According to rev-vdW-DF2, an ordered monolayer of the thiol C18H38S (R-SH → RS* + ½ H2, R = octadecyl) on pristine (111) facet of Cu (molecules packed at 5.21 per nm², 2 to a cell) (remark: not checked against measurements) has a work function of the surface without the monolayer of 5.07 eV.
At the BEEF-vdW on rev-vdW-DF2 geometries level, an ordered monolayer of the carboxylic acid C11H5F17O2 (R-COOH → RCOO* + ½ H2, R = 1H,1H,2H,2H-perfluorodecyl) on pristine (110) facet of Mo (molecules packed at 3.58 per nm², 1 to a cell) (remark: not checked against measurements) shows a work function of the surface without the monolayer of 4.79 eV.
At the optB88-vdW on rev-vdW-DF2 geometries level, an ordered monolayer of the phosphonic acid C6H7O3P (R-PO(OH)2 → RPO3H* + ½ H2, R = phenyl) on bare W(110) (3.54 molecules per nm², 1 per cell) (remark: not checked against measurements; noisy by about 0.05 eV) shows a work function of the surface without the monolayer of 5.06 eV.
At the optB88-vdW on rev-vdW-DF2 geometries level, an ordered monolayer of the thiol C2H6S (R-SH → RS* + ½ H2, R = ethyl) on bare Ta(110) (3.72 molecules per nm², 2 per cell) (remark: not checked against measurements; noisy by about 0.05 eV) shows a work function of the surface without the monolayer of 4.99 eV.
According to optB88-vdW on rev-vdW-DF2 geometries, an ordered monolayer of the alkyne C20H38 (R-C≡CH → RCC* + ½ H2, R = octadecyl) on pristine (0001) facet of Ru (molecules packed at 5.29 per nm², 1 to a cell) (remark: not checked against measurements; noisy by about 0.05 eV) has a work function of the surface without the monolayer of 5.31 eV.
At the optB88-vdW on rev-vdW-DF2 geometries level, an ordered monolayer of the phosphonic acid C8H19O3P (R-PO(OH)2 → RPO3H* + ½ H2, R = octyl) on bare Au(111) (4.58 molecules per nm², 1 per cell) (remark: not checked against measurements; noisy by about 0.05 eV; without the herringbone reconstruction) shows a work function of the surface without the monolayer of 5.46 eV.